Calculated properties

## CsCl-type CuPd, at a pressure of 10 GPa
PBE results
remark: doubtful
mean density of states in a window of roughly ±0.2 eV centred on EF: 0.652 states/eV per atom

## MoSi2-type Ti2Pd in I4/mmm, -0.75% biaxial strain in the (001) plane
vdW-DF-cx results
mean density of states in a window of roughly ±0.2 eV centred on EF: 0.632 states/eV per atom
mean Fermi velocity ⟨vF⟩: 4.147 10⁵ m/s

## Ru-Ir compound RuIr in P-3m1
LDA results
mean density of states in a window of roughly ±0.2 eV centred on EF: 0.826 states/eV per atom
mean Fermi velocity ⟨vF⟩: 5.512 10⁵ m/s

## D022 titanium trialuminide
rVV10 results
mean density of states in a window of roughly ±0.2 eV centred on EF: 0.438 states/eV per atom
mean Fermi velocity ⟨vF⟩: 4.604 10⁵ m/s

## VZr2N3 in I4/mmm
LDA results
remark: not the ground state
mean density of states in a window of roughly ±0.2 eV centred on EF: 0.565 states/eV per atom
maximum local spin moment: 0.000 μ_B

## Al3N2P in P3m1
PBEsol results
mean density of states in a window of roughly ±0.2 eV centred on EF: 0.124 states/eV per atom
arithmetic mean of the Voigt and Reuss shear moduli: 54.74 GPa
aggregate Young's modulus Y (VRH): 143.8 GPa
c11: 193.6 GPa
c12: 65.01 GPa
c13: 92.58 GPa

## cadmium(II) selenide in Fm-3m
PBE results
remark: doubtful
mean density of states in a window of roughly ±0.2 eV centred on EF: 0.182 states/eV per atom

## CsCl-type ruthenium monoaluminide, at a pressure of 10 GPa
PBE results
mean density of states in a window of roughly ±0.2 eV centred on EF: 0.763 states/eV per atom
mean Fermi velocity ⟨vF⟩: 5.745 10⁵ m/s
Drude plasma energy ħω_p averaged over directions: 7.981 eV
ρ0λ averaged over transport directions: 5.462 10⁻¹⁶ Ω m²

## face-centered cubic platinum, at a pressure of 10 GPa
LDA results
mean density of states in a window of roughly ±0.2 eV centred on EF: 1.658 states/eV per atom
mean Fermi velocity ⟨vF⟩: 4.612 10⁵ m/s

## B2 AuLu, +3% (001) biaxial strain
r2SCAN results
mean density of states in a window of roughly ±0.2 eV centred on EF: 0.467 states/eV per atom
mean Fermi velocity ⟨vF⟩: 7.579 10⁵ m/s
Drude plasma energy ħω_p averaged over directions: 6.154 eV
bare in-plane plasma frequency ωp,ab: 6.225 eV
bare c-axis plasma frequency ωp,c: 6.008 eV
ρ0λ averaged over transport directions: 11.03 10⁻¹⁶ Ω m²

## AgCuAl in F-43m
r2SCAN results
mean density of states in a window of roughly ±0.2 eV centred on EF: 0.368 states/eV per atom
mean Fermi velocity ⟨vF⟩: 11.90 10⁵ m/s
arithmetic mean of the Voigt and Reuss shear moduli: 9.05 GPa
aggregate Young's modulus Y (VRH): 26.32 GPa
c11: 112.2 GPa
c12: 88.44 GPa

## rocksalt titanium mononitride, +3.6% [001] uniaxial strain
PBE results
mean density of states in a window of roughly ±0.2 eV centred on EF: 0.443 states/eV per atom
mean Fermi velocity ⟨vF⟩: 6.741 10⁵ m/s
Drude plasma energy ħω_p averaged over directions: 7.514 eV
bare in-plane plasma frequency ωp,ab: 7.635 eV
bare c-axis plasma frequency ωp,c: 7.266 eV
ρ0λ averaged over transport directions: 6.102 10⁻¹⁶ Ω m²
experiment: unstrained TiN (Fm-3m): plasma energy = 7 eV

## Sc-Pd compound ScPd3 in Pm-3m, at the lattice parameters of TiPd3
LDA results
mean density of states in a window of roughly ±0.2 eV centred on EF: 0.668 states/eV per atom
mean Fermi velocity ⟨vF⟩: 3.789 10⁵ m/s

## Ta-Mo compound TaMo2 in I4/mmm
PBEsol results
mean density of states in a window of roughly ±0.2 eV centred on EF: 0.419 states/eV per atom
mean Fermi velocity ⟨vF⟩: 8.095 10⁵ m/s
arithmetic mean of the Voigt and Reuss shear moduli: 116.6 GPa
aggregate Young's modulus Y (VRH): 304.3 GPa
Voigt-Reuss-Hill Poisson ratio ν_VRH: 0.305
polycrystalline P-wave velocity: 5.680 km s⁻¹

## B1 tantalum monocarbide, at a pressure of 4 GPa
PBE results
mean density of states in a window of roughly ±0.2 eV centred on EF: 0.311 states/eV per atom
mean Fermi velocity ⟨vF⟩: 9.768 10⁵ m/s

## LiPt2 in Fd-3m
r2SCAN results
mean density of states in a window of roughly ±0.2 eV centred on EF: 0.351 states/eV per atom
Drude plasma energy ħω_p averaged over directions: 5.740 eV
ρ0λ averaged over transport directions: 12.52 10⁻¹⁶ Ω m²

## ThCr2Si2-type Co2Si2Sr in I4/mmm
PBEsol results
mean density of states in a window of roughly ±0.2 eV centred on EF: 0.454 states/eV per atom
arithmetic mean of the Voigt and Reuss shear moduli: 68.51 GPa
aggregate Young's modulus Y (VRH): 163.4 GPa
c11: 210.9 GPa
c12: 69.22 GPa
c13: 58.39 GPa

## V3Co in Pm-3n
PW91 results
remark: doubtful
mean density of states in a window of roughly ±0.2 eV centred on EF: 0.804 states/eV per atom

## ordered Zr0.5Ti0.5N in P-6m2, at the lattice parameters of ZrMoN2
LDA results
mean density of states in a window of roughly ±0.2 eV centred on EF: 0.393 states/eV per atom
mean Fermi velocity ⟨vF⟩: 4.008 10⁵ m/s

## NaAg2Sb in Fm-3m
r2SCAN results
mean density of states in a window of roughly ±0.2 eV centred on EF: 0.094 states/eV per atom

## epsilon-hafnium(II) hydride in I4/mmm, -1.6% (001) biaxial strain
LDA results
mean density of states in a window of roughly ±0.2 eV centred on EF: 0.203 states/eV per atom
mean Fermi velocity ⟨vF⟩: 4.373 10⁵ m/s
Drude plasma energy ħω_p averaged over directions: 4.047 eV
bare in-plane plasma frequency ωp,ab: 4.009 eV
bare c-axis plasma frequency ωp,c: 4.124 eV
ρ0λ averaged over transport directions: 17.00 10⁻¹⁶ Ω m²

## La-Al compound LaAl4 in I4/mmm
PBE results
mean density of states in a window of roughly ±0.2 eV centred on EF: 0.506 states/eV per atom

## Y-Ga compound YGa2 in P6/mmm, at a pressure of 2 GPa
r2SCAN+SOC results
mean density of states in a window of roughly ±0.2 eV centred on EF: 0.352 states/eV per atom
mean Fermi velocity ⟨vF⟩: 6.920 10⁵ m/s

## B2CLaRh2 in I4/mmm, at the lattice parameters of LaNi2B2C
r2SCAN results
mean density of states in a window of roughly ±0.2 eV centred on EF: 0.303 states/eV per atom
Drude plasma energy ħω_p averaged over directions: 4.832 eV
bare in-plane plasma frequency ωp,ab: 5.019 eV
bare c-axis plasma frequency ωp,c: 4.436 eV
ρ0λ averaged over transport directions: 12.88 10⁻¹⁶ Ω m²
basal-plane ρλ: 12.09 10⁻¹⁶ Ω m²